formula  space group  case  method  remark  result
N2(ads) on Mo(321)  -  -  r2SCAN+rVV10//rev-vdW-DF2  the same calculation in rev-vdW-DF2 missed its lab check on binding energies  G_ads (harmonic), 10 Pa, 200 °C -0.83 eV; G_ads (harmonic), 10 Pa, 300 °C -0.58 eV; G_ads (harmonic), 10 Pa, 400 °C -0.32 eV
α-cristobalite SiO2(101) with 2.4 OSiMe3 and 2.4 OH per nm²  -  C atom (in C2HF3O2; bonded to 3 F and C) of reacted CF3COOH (turned into C3H4F3O2 (with CH3 from the slab, on Si)), coverage 0.61 per nm²  r2SCAN on r2SCAN+rVV10 geometries  one of several forms of this termination; other products may be lower  ground-state q_Bader(C) 1.82 e; atoms-in-molecules (AIM) charge on C with the core vacancy present and its charge counted 0.91 e; adsorbate Bader electron gain in the core-hole state (overstates charge transfer) 0.23
a-Si3N4 with an areal density of 4.3 per nm² for NH2 and 4.3 per nm² for NH  -  reaction [C2H3O2]* + Hf(MeCp)2Me(OMe) → Me* + [C2H3O2]Hf(MeCp)2(OMe) (Hf(MeCp)2Me(OMe) = methoxo(methyl)bis(methylcyclopentadienyl)hafnium) at a full inhibitor layer of acetic acid (bound by AcOH + NH2* → C2H3O2* + NH3; 4.3 per nm²), less one molecule per cell,, 1.16 nm² cell  HSE06-D3(BJ)//r2SCAN+rVV10  not checked against measurements; its edge-sharing tetrahedra may be unusually reactive; one patch of a glass that a learned potential made; the slab has a lower form  energy of the adsorbed products relative to the separated reactants -1.50 eV; ΔE, separated reactants → separated products -0.59 eV
gas-phase dissociation Hf(vinyl)Cl3⁻ → HfCl3 + C2H3⁻  -  -  ωB97M-V//ωB97X-D3(BJ)  not checked against measurements  reaction energy for dissociation at 0 K 3.98 eV
amorphous InGaZnO4 (cooled at 270 K/ps)  -  O atom (bonded to 1 In and 2 Ga; 2.26 Å from the defect) at an O vacancy (charge +2; the missing O was bonded to 3 In and 1 Ga; nearest metals In at 2.2 Å, In at 2.3 Å, Ga at 2.3 Å, In at 2.7 Å and In at 3.4 Å)  LAK on r2SCAN geometries  such values missed their lab check; a learned potential made the glass; the structure isn't a minimum in HSE06  ¹⁷O C_Q 5.42 MHz
a-InGaZnO (In:Ga:Zn = 4:2:3)  -  Zn atom (bonded to 4 O at 1.93 to 2.11 Å), defect-free, quenched sample 4  r²SCAN  such values missed their lab check; a learned potential made the glass  ⁶⁷Zn C_Q 14.7 MHz; asymmetry parameter η of the electric field gradient tensor 0.67
gallium zinc oxide (amorphous, 5 Ga per 1 Zn)  -  Zn atom (neighbours O at 1.86, 1.94 and 1.95 Å; nearest metal Ga at 3.13 Å; 2.93 Å from the defect) at interstitial H (charge +1; as a hydroxyl; nearest metals Ga at 2.5 Å, Ga at 2.5 Å, Zn at 2.6 Å, Zn at 2.9 Å and Ga at 3.1 Å)  LAK on r2SCAN geometries  such values missed their lab check; a learned potential made the glass  ⁶⁷Zn C_Q 44.2 MHz; asymmetry parameter η of the electric field gradient tensor 0.60
monoclinic zirconium(IV) oxide  P2_1/c  Si substitutional on Zr (Si_{Zr}), net spin 1 μB at charge -1 and 0 μB at charge -2  HISS  a lower electronic state was found; the host also self-traps holes; such values missed their lab check  full width at half maximum of the emission band at 0 K for hole capture at charge -2 0.67 eV
cleavage of chain-like *C6 into *CCCCC and *C on the Si-terminated (111) facet of CoSi2  -  chain-C6: a chain of bare carbon atoms  RPBE//rev-vdW-DF2  the surface itself rearranges  transition-state energy relative to the adsorbed reactant 1.28 eV
elemental silicon  -  Ti interstitial defect (Ti_{i})  r²SCAN  this charge state isn't settled; may be far off, from a poor partition  Q_Bader(Ti), q = 0 1.08 e
a-InGaZnO (In:Ga:Zn = 1:3:2) with one O atom replaced by F  -  charge -1, as a fluoride ion, with two electrons trapped near it, with F bonded to Zn at 2.00 Å, Ga at 2.05 Å  r²SCAN  a learned potential made the glass; the ion has left its site, so it's more like an interstitial near a neutral vacancy  highest harmonic wavenumber of the defect with the host atoms frozen 389 1/cm; QTAIM charge of that F atom -0.81 e
aqueous-phase scission of the silicon–oxygen bond in Si(OSiH3)3-OSiH3 (a molecular model for SiO2) by H3PO4  -  3 further explicit waters, etchant at 1 mol/L, associative path  ωB97M-V/SMD//B3LYP-D4  this method missed its lab check  contribution of the gas-phase electronic energy to Δ‡G at T = 25 °C -79.0 kJ/mol; ΔΔG‡_solv (continuum model, 25 °C) 70.6 kJ/mol; ZPE contribution to ΔG‡ at 25 °C 9.3 kJ/mol; thermal enthalpy contribution to the Gibbs free energy of activation at 25 °C -8.7 kJ/mol; entropic component of the activation free energy (−TΔS, 25 °C) 84.2 kJ/mol
wurtzite ZnO alloyed with Be at 33.3% of the cation sites  -  stress-free, one quasi-random Zn32Be16O48 cell  LDA  not checked against measurements  a-axis lattice parameter 3.011 Å; cell length c 4.875 Å
SiC  F-43m  Hf on Si's site at the extrinsic stacking fault on (111), charge 0  r²SCAN  not checked against measurements  E_seg at the site nearest the fault plane, negative for binding -0.194 eV; change in fault energy per 1% of sites, estimated for a dilute random solid solution -4.4 mJ/m²
bare TiN(100)  -  reaction RuCp2 → C10H9Ru* + H* (by C-H scission, on the surface's metal atoms; RuCp2 = bis(cyclopentadienyl)ruthenium), 1.16 nm² cell, gas at 10 Pa  transition-state theory on rev-vdW-DF2//r2SCAN+rVV10  this method missed its lab check on sticking probabilities  activation energy of the reaction from the adsorbed state, from the local Arrhenius slope at 250 °C 1.29 eV; log10(k/s⁻¹) from the adsorbed state at 250 °C 0.0; log10 of the reaction probability at 250 °C -11.1
oxygen vacancy (V_O) in amorphous indium zinc oxide with In:Zn = 2:1  -  168-atom sample no. 2, Fermi level at the conduction band minimum, against ½O2  DD-PBE0  a learned potential made the glass; not checked against measurements  E_f at the most stable site (q = +2) 1.63 eV; E_f at the most stable site (q = 0) 2.47 eV